DFT results

With HSE06, we obtain for the (110) surface of Sc6As2S [C2/m] (10.6 Å film) an electronic density of states near the Fermi level (within about 0.2 eV) of 0.757 states/eV per atom.
Calculations on Zr2PdS4 [#141] with HSE06 yield a calculated occupied-unoccupied gap of 0.151 eV.
Calculations on the (10-10) surface of CaPd4Ga2Al [#166] (3.7 Å thick film) with r²SCAN+D3(BJ) yield a work function φ of 3.44 eV.
With HSE06, we obtain for a neutral O interstitial in SrBi2SnO6 [R3] (30-atom cell) a calculated largest gap near EF of 3.839 eV and a calculated occupied-unoccupied gap of 3.839 eV.
Calculations on Sc2MnNiO6 [P21/c] with vdW-DF2 (remark: not the ground state) yield a maximum spin magnetic moment on a single atom of 2.727 μ_B.
With PBEsol, we obtain for Al2SnTe [#122] a compression modulus of 46 GPa.
With HSE06+D3(BJ), we obtain for antimony replacing bismuth (Sb_Bi) (3-fold site) in BiAt [#12] (on 1 of 12 sublattice sites) (remark: doubtful: it includes the strain energy of another functional's geometry) a ΔE_sub of 0.07 eV.
With LDA, we obtain for GeSb3Se6 [#1] an electronic density of states near the Fermi level (within about 0.4 eV) of 0.475 states/eV per atom.